DFT results

Calculations on BaCu₂O₄Sr (space group Amm2) (evaluated at temperature T = 300 K) with r²SCAN yield a phonon frequency below which 50% of the heat is carried of 59 cm^-1 and a phonon frequency below which 90% of the heat is carried of 232 cm^-1.
With r²SCAN, we obtain for olivine-type GeMg₂Se₄ a root mean square displacement (RMSD) of Se along the crystallographic a axis at 298 K of 0.103 Å, an RMS atomic displacement (Se, b axis, 298 K) of 0.105 Å and a square root of the c-axis mean-square displacement (MSD) of Se at 298 K of 0.095 Å.
Calculations on holes in the valence band of F₄Pd (space group Fdd2) with r2SCAN + SOC (remark: The undoped crystal's own electrons and holes change the coefficient by 10 μV/K or more up to 10¹⁹ per cm³ at 900 K, and the second set's often at heavier doping and lower temperature too. Those values hang on the gap, and on giving electrons and holes the same relaxation time. r2SCAN usually makes a gap too narrow. HSE06 gives these bands a gap of 2.97 eV; The holes are so heavy that they may hop rather than move in bands, which the calculation assumes) yield a thermopower at 600 K for a doping level of 1e+18 cm⁻³ of 848 μV K⁻¹, a thermopower at 600 K for a doping level of 1e+19 cm⁻³ of 650 μV K⁻¹, a thermopower at 600 K for a doping level of 1e+20 cm⁻³ of 452 μV K⁻¹ and a thermopower at 600 K for a doping level of 1e+21 cm⁻³ of 255 μV K⁻¹.
Calculations on ordered Ga₀.₅Al₀.₅Sb (space group I-42d) with r2SCAN + SOC (remark: The undoped crystal's own electrons and holes change the coefficient by 10 μV/K or more up to 10¹⁸ per cm³ at 900 K, and the second set's often at heavier doping and lower temperature too. Those values hang on the gap, and on giving electrons and holes the same relaxation time. r2SCAN usually makes a gap too narrow. HSE06 gives these bands a gap of 1.23 eV) yield a S (undoped, 600 K) of -268 μV K⁻¹ and a S (undoped, 900 K) of -187 μV K⁻¹.
With r²SCAN, we obtain for β-CeOPZn (evaluated at temperature T = 300 K) a frequency at which the normalised accumulated lattice thermal conductivity for 100 nm crystallites reaches 50% of 77 cm^-1 and a frequency at which the normalised accumulated lattice thermal conductivity for 100 nm crystallites reaches 90% of 134 cm^-1.
With r2SCAN+U and HSE06, we obtain for FeGaMn₂O₆ (space group P1) (remark: signs depend on the cell's orientation) a piezoelectric strain coefficient d31 of -2.8 pC/N, a piezoelectric strain coefficient d32 of -0.6 pC/N, a piezoelectric strain coefficient d33 of -0.7 pC/N, a piezoelectric strain coefficient d34 of 10.3 pC/N, a piezoelectric strain coefficient d35 of -0.8 pC/N and a piezoelectric strain coefficient d36 of 2.4 pC/N.
Calculations on Ba₂O₆SrW (space group C2/m) with r²SCAN yield a highest polar longitudinal optical phonon frequency of 700 cm^-1.
With r²SCAN, we obtain for O₃Sr₂Zn (space group C2/c) a hole polaron coupling constant α of 5.5 and an electron Fröhlich coupling constant of 2.0.
With r²SCAN, we obtain for Cl₃O₇Pr₃Si₂ (space group P2₁) (remark: signs depend on the cell's orientation) an electro-optic tensor element r41 of 1.03 pm/V, an electro-optic tensor element r32 of -0.88 pm/V, an electro-optic tensor element r63 of 0.84 pm/V, an electro-optic tensor element r52 of 0.71 pm/V, an electro-optic tensor element r43 of -0.65 pm/V and an electro-optic tensor element r22 of -0.59 pm/V.
Calculations on AlNi₂Tm₂ (space group Immm) with r²SCAN yield a root-mean-square displacement of Tm along one axis at 298 K of 0.085 Å, a root-mean-square displacement of Ni along one axis at 298 K of 0.091 Å and a root-mean-square displacement of Al along one axis at 298 K of 0.083 Å.
With r²SCAN, we obtain for CuLa₃S₇Sn (space group P6₃) a dominant Raman mode frequency of 343 cm^-1, a percent area of the most intense Raman band of 41, a Raman efficiency of the strongest peak of 2000 ×10⁻⁹ per cm per sr, a differential Raman cross section per unit volume summed over all lines of 4900 ×10⁻⁹ per cm per sr and a ⟨ε_∞⟩ of 6.78.
With r2SCAN + SOC, we obtain for holes in the valence band of Li₂O₄U (space group Pnma) a thermopower at 900 K for a doping level of 1e+18 cm⁻³ of 812 μV K⁻¹, a thermopower at 900 K for a doping level of 1e+19 cm⁻³ of 614 μV K⁻¹, a thermopower at 900 K for a doping level of 1e+20 cm⁻³ of 415 μV K⁻¹ and a thermopower at 900 K for a doping level of 1e+21 cm⁻³ of 215 μV K⁻¹.
With r²SCAN, we obtain for Mo3Te4 (space group R-3) (remark: may be too low, without LO-TO splitting) a phonon cutoff frequency of 264 cm^-1.
Calculations on n-type conduction in SbScSe₃ (space group P2₁/m) with r2SCAN + SOC (remark: The undoped crystal's own electrons and holes change the coefficient by 10 μV/K or more up to 10¹⁹ per cm³ at 900 K, and the second set's often at heavier doping and lower temperature too. Those values hang on the gap, and on giving electrons and holes the same relaxation time. r2SCAN usually makes a gap too narrow. HSE06 gives these bands a gap of 1.08 eV) yield a thermopower at 900 K for a doping level of 1e+18 cm⁻³ of -164 μV K⁻¹, a thermopower at 900 K for a doping level of 1e+19 cm⁻³ of -431 μV K⁻¹, a thermopower at 900 K for a doping level of 1e+20 cm⁻³ of -253 μV K⁻¹ and a thermopower at 900 K for a doping level of 1e+21 cm⁻³ of -96 μV K⁻¹.
Calculations on Pr3OsO7 (space group Cmcm) with r²SCAN (remark: has imaginary modes) yield a softest phonon mode frequency (negative if unstable) of -39 cm^-1 and a phonon cutoff frequency of 772 cm^-1.
Calculations on n-type conduction in S₅Ta (space group P2₁/m) with r2SCAN + SOC (remark: The undoped crystal's own electrons and holes change the coefficient by 10 μV/K or more up to 10²¹ per cm³ at 300 K, up to 10²¹ at 600 K and up to 10²¹ at 900 K, and the second set's often at heavier doping and lower temperature too. Those values hang on the overlap, and on giving electrons and holes the same relaxation time. r2SCAN can close a real gap. HSE06 gives these bands no gap) yield a peak thermoelectric power factor per relaxation time at 300 K of 0.51 ×10¹⁰ W/(m K² s), a peak thermoelectric power factor per relaxation time at 600 K of 1.8 ×10¹⁰ W/(m K² s) and a peak thermoelectric power factor per relaxation time at 900 K of 3.3 ×10¹⁰ W/(m K² s).